r2SCAN shifted to the HSE06 gap run on BiLiP₂O₇ [P2₁] finished: refractive index at long wavelengths = 1.75, electronic permittivity = 3.06, refractive index at 589 nm = 1.78, birefringence at long wavelengths = 0.044, birefringence at 589 nm = 0.045, Abbe number = 41
r2SCAN shifted to the HSE06 gap run on HgSbF₆ [P4₂/mcm] finished: refractive index at long wavelengths = 1.98, electronic permittivity = 3.92, birefringence at long wavelengths = 0.300, birefringence at 589 nm = 0.816, onset of direct absorption at 1 per μm = 1.52 eV, calculated onset above band gap = 0.42 eV
r2SCAN shifted to the HSE06 gap + spin-orbit coupling run on KSrHgSb [F-43m] finished: refractive index at long wavelengths = 4.06, electronic permittivity = 16.5, refractive index at 589 nm = 3.38, onset of direct absorption at 1 per μm = 0.93 eV, calculated onset above band gap = 0.00 eV, onset of direct absorption at 10 per μm = 1.22 eV
r2SCAN+U shifted to the HSE06 gap run on monoclinic WO2 [P21/c] finished: refractive index at long wavelengths = 3.22, electronic permittivity = 10.4, refractive index at 589 nm = 2.69, birefringence at long wavelengths = 0.135, birefringence at 589 nm = 1.279, onset of direct absorption at 1 per μm = 0.47 eV
r2SCAN+rVV10 shifted to the HSE06 gap run on HgMg₃Cl₈ [R3̄m] finished: refractive index at long wavelengths = 1.79, electronic permittivity = 3.19, refractive index at 589 nm = 1.82, birefringence at long wavelengths = 0.046, birefringence at 589 nm = 0.051, Abbe number = 36
r2SCAN+U shifted to the HSE06 gap run on U₂ScBa₃O₉ [Cm] finished: refractive index at long wavelengths = 2.08, electronic permittivity = 4.33, refractive index at 589 nm = 2.24, birefringence at long wavelengths = 0.036, birefringence at 589 nm = 0.106, onset of direct absorption at 1 per μm = 2.21 eV
r2SCAN+rVV10 shifted to the HSE06 gap run on ZnCsO [Immm] finished: refractive index at long wavelengths = 1.91, electronic permittivity = 3.66, refractive index at 589 nm = 1.96, birefringence at long wavelengths = 0.102, birefringence at 589 nm = 0.159, onset of direct absorption at 1 per μm = 1.86 eV
r2SCAN shifted to the HSE06 gap + spin-orbit coupling run on fassinaite (Pb₂CO₆S₂) finished: refractive index at long wavelengths = 2.11, electronic permittivity = 4.47, refractive index at 589 nm = 2.20, birefringence at long wavelengths = 0.143, birefringence at 589 nm = 0.179, Abbe number = 18
r2SCAN+rVV10 shifted to the HSE06 gap run on EuBa₂I₆ [P6̄2m] finished: refractive index at long wavelengths = 1.98, electronic permittivity = 3.91, refractive index at 589 nm = 2.02, birefringence at long wavelengths = 0.021, birefringence at 589 nm = 0.022, Abbe number = 30
r2SCAN shifted to the HSE06 gap run on NbBaF₇ [Pa3̄] finished: refractive index at long wavelengths = 1.62, electronic permittivity = 2.64, refractive index at 589 nm = 1.64, Abbe number = 65, onset of direct absorption at 1 per μm = 7.15 eV, calculated onset above band gap = 0.00 eV
r2SCAN shifted to the HSE06 gap + spin-orbit coupling run on ZrSc₂Cs₂Te₆ [C2/m] finished: refractive index at long wavelengths = 2.85, electronic permittivity = 8.12, refractive index at 589 nm = 3.23, birefringence at long wavelengths = 0.475, birefringence at 589 nm = 0.444, onset of direct absorption at 1 per μm = 1.25 eV
r2SCAN+rVV10 shifted to the HSE06 gap run on ScBeRbSe₃ [Cmcm] finished: refractive index at long wavelengths = 2.34, electronic permittivity = 5.50, refractive index at 589 nm = 2.52, birefringence at long wavelengths = 0.179, birefringence at 589 nm = 0.304, onset of direct absorption at 1 per μm = 2.58 eV